First-principles data

compound	symmetry	case	functional	remark	result
Nb2Sn2PtS10	Cm	free-standing 2D crystal, 2 layers thick	r2SCAN+rVV10	-	electron affinity (EA) 5.80 eV
FeNi3	P63/mmc	point defect Ru_Fe, site fraction 1/6	HSE12	-	density of states N(E) averaged over approximately EF ± 0.4 eV 0.123 states/eV per atom; spin polarization ratio near the Fermi energy 42.09 %; total magnetization of the cell 34.01 Bohr magnetons; maximum local spin moment 3.545 Bohr magnetons
HgK2Rb2P2	R-3m	point defect In_Hg, site fraction 1/4	r2SCAN	doubtful: the moment doesn't fit the electron count, so bands are partly filled on this k-mesh	total magnetization of the cell 0.500 Bohr magnetons; maximum local spin moment 0.032 Bohr magnetons
Y4TaN5	I4	(110) surface, 15.8 Å film	PBEsol	-	E_surf 1.90 J/m²
AlGaZn2Ca	Imm2	(100) surface plane, 8.1 Å thick film	vdW-DF-cx	doubtful: it includes the strain energy of another functional's geometry	E_surf 1.37 J/m²
δ-AlLiO2	-	(110) surface plane, 6.9 Å thick film	SCAN+rVV10	-	VBM depth below vacuum 5.84 eV
Cd2Re5MnGe4	Cmmm	-	HSE06	not the ground state	incompressibility 167 GPa
Au5Cu	-	(010) film, about 8 Å thick ({11-20} on the underlying hexagonal axes), with Li for the outermost Au	PBEsol	-	nearest-neighbor distance averaged over all atoms 2.564 Å; vertical distance between the top and bottom atoms 7.012 Å; nearest-neighbour distance from a substitution site to the rest of the slab 2.530 Å
HfInAgS3	Cmcm	(110) surface plane, 10.5 Å thick film	r2SCAN	-	E_surf 0.55 J/m²
HfAg3F7	Cm	point defect Cl_F (site 2 of 5), x_Cl = 7.14%	PBEsol	-	mean nearest-neighbor distance dNN of the dopant site 2.402 Å; relative change in volume per atom 6.452 %
Nb2ZrHfS8	C2/m	point defect Nb_S (q = 0) (site 4 of 4), supercell of 24 atoms	rVV10	-	density of states N(E) averaged over approximately EF ± 0.4 eV 0.447 states/eV per atom
ScZr2N3	-	(10-10) film, about 11 Å thick ({211} on the underlying cubic axes)	PBEsol	-	density of states N(E) averaged over approximately EF ± 0.2 eV 0.404 states/eV per atom